First-principles data

Within DFT-r2SCAN, C trapped at a vacancy of Mo in Mo3Si in #223 (C next to 1 Si and 5 Mo) is found to have a minimum C-Si distance of 2.01 Å, a minimum C-Mo distance of 2.20 Å and a C offset from the closest perfect-lattice Mo position (a vacancy) of 0.99 Å.